| crystal | symmetry | system | functional | remark | result |
|---|---|---|---|---|---|
| Zn-doped Nb(110) (one substitutional Zn in the topmost layer) | - | - | RPBE on rescaled rev-vdW-DF2 geometries | the same calculation in rev-vdW-DF2 missed its lab check on pure metals | substitution energy of Zn for Nb relative to bulk Zn and bulk Nb -0.46 eV; segregation energy ΔE_seg referenced to a like site 4.6 Å beneath the surface (negative values favour this site) -0.51 eV |
| cobalt silicide (CoSi) | P213, no. 198 | unsupported 1.27-nm-thick nanosheet with (111) faces, made, asymmetric slab of 20 atomic layers, Co-terminated top surface cut 0.71 Å above the next Si layer, T = 300 K, transport along [1-21] | RPBE on rescaled r2SCAN geometries | not checked against measurements; functionals differ widely on its moments | ballistic electrical conductance per unit width with a rigid -0.2 eV shift of the Fermi level 2.51 G₀/nm; ballistic electrical conductance per unit width with a rigid -0.1 eV shift of the Fermi level 2.17 G₀/nm; ballistic electrical conductance per unit width with a rigid +0.1 eV shift of the Fermi level 3.40 G₀/nm; ballistic electrical conductance per unit width with a rigid +0.2 eV shift of the Fermi level 2.74 G₀/nm |
| amorphous multicomponent oxide with In, Ga and Zn cations in a mole ratio of 5:1:6 | - | O atom (neighbours Zn at 1.92 Å (which has 4 O), Zn at 1.99 Å (4 O), Zn at 2.13 Å (5 O), In at 2.18 Å (6 O)), defect-free, melt-quenched sample 2, broadened by 1 eV, energy scale aligned to the experimental peak of ZnO | r2SCAN with a full core hole | such values missed their lab check; a learned potential made the glass | O K-edge absorption onset at a cross section of 0.25 Mb 531.82 eV; O K-edge XAS intensity-weighted average energy (IWAE, 528–548 eV) 538.58 eV; O K-edge NEXAFS peak position (1st of 3) 534.0 eV; energy of the 2nd of 3 peaks in the O K-edge XANES 537.4 eV; E_peak (O K-edge absorption, peak 3 of 3) 540.3 eV |
| B at the Σ9 (221)[1-10] symmetric tilt grain boundary in fcc Rh | - | interstitial, 4.62 solute atoms per nm² | PBEsol + Landauer transport | the same calculation in r2SCAN missed its lab check on pure metals' clean boundaries; may not be converged | ΔRA relative to the clean boundary 0.066 fΩ m²; RA 0.473 fΩ m²; ⟨R⟩, average electron reflection probability 51.5 %; ballistic Landauer conductance per unit area 1.088 ×10¹⁵ S/m² |
| gaseous CH3CF2 | - | name: 1,1-difluoroethyl radical | ωB97M-V//ωB97X-D3(BJ) | - | adiabatic ionisation potential (AIP) 7.62 eV; EA_ad 0.76 eV |
| amorphous multicomponent oxide with In, Ga and Zn cations in a mole ratio of 1:3:6 | - | O atom (bonded to 4 Zn; 2.95 Å from the defect) at an O vacancy holding one H (charge +1; as H on metal; the missing O was bonded to 1 Ga and 2 Zn; nearest metals Ga at 1.8 Å, Zn at 1.9 Å, Zn at 2.3 Å, Zn at 2.6 Å and Ga at 3.3 Å) | DFT (r2SCAN) | not checked against measurements; a learned potential made the glass; without the cell's charged background, about 0.2 eV higher per unit of positive charge; with the core hole its sign may differ | initial-state O 1s core-level shift (CLS) from the mean O binding energy in the defect-free film 0.04 eV; defect-induced initial-state shift in the O 1s binding energy of the same atom 0.46 eV |
| orthorhombic (Pca2_1) Hf0.5Zr0.5O2(001) ferroelectric capacitor with W(110) electrodes at zero bias | - | 8 cation layers thick, ordered alloy, bcc W strained to match the film, abrupt single-domain model, polarization referenced to cubic fluorite, top interface with all outermost cations replaced by Y and 1/2 O removed per outermost cation, polarization pointing away from that interface | PBEsol on r2SCAN+rVV10 geometries | not checked against measurements | electric field across the film thickness (negative when opposing the polarisation) -3.5 MV/cm |
| zinc-blende ZnTe | - | tin replacing tellurium | DD-RSH-CAM | - | minimum stable charge q_min -2 e |
| an extra O atom in amorphous Ta50C25N25 | - | in one cell, at the most stable site, with nearby atoms Ta 2.06, Ta 2.07, Ta 2.20, Ta 2.29 Å away | DFT (r2SCAN) | a learned potential made the glass | net Bader charge of the oxygen atom -1.30 e; rough estimate of the partial volume of oxygen 4.8 Å^3; Δr_max over all host atoms (found for Ta) 0.19 Å |
| unmodified copper (111) | - | ordered monolayer of the phosphonic acid C12H27O3P (R-PO(OH)2 → RPO3H* + ½ H2, R = dodecyl), grafting density 3.64 molecules/nm², 1 per simulation cell | rev-vdW-DF2 | this kind of calculation missed its lab check; such changes were mostly too negative | work function shift ΔΦ on coating -0.98 eV |
| gas-phase reaction ZnCl(SH) → ZnCl + SH | - | - | PBE0-D3(BJ) | - | d(Zn-S) to the leaving ligand in the reactant 2.135 Å; Wiberg-Mayer bond order to the leaving group (total) 0.63; relaxed bond force constant k_relaxed for the bond that dissociates 228 N/m; Bader fragment charge of the leaving ligand before dissociation -0.41 e; electronic bond dissociation energy without fragment relaxation 351 kJ/mol |
| cubic BAs | F-43m, no. 216 | lanthanum replacing boron, best-case growth conditions for incorporation, μ_La = -3.68 eV and μ_B = -0.24 eV with the elemental standard states as zero | r2SCAN with HSE06 band edges | not converged with the cell's size; the defect may not keep this charge in a larger cell; not checked against measurements | formation energy E_f of the defect with charge -1 for a Fermi level at the top of the valence band 11.41 eV |